DFT results

| Compound | Symmetry | Case | Method | Mean separation of the defect's nitrogen atom from 3 neighbouring nitrogen atoms [Å] |
|---|---|---|---|---|
| wurtzite aluminum nitride | P6_3mc | N-on-Al antisite, charge +1, Cs symmetry | RPBE at r2SCAN's lattice | 1.506 |